With r2SCAN, we obtain for AlCNb$_{2}$ MAX phase a wavelength (dip in reflectance) of 480 nm and a reflectance (dip in reflectance) of 41 %.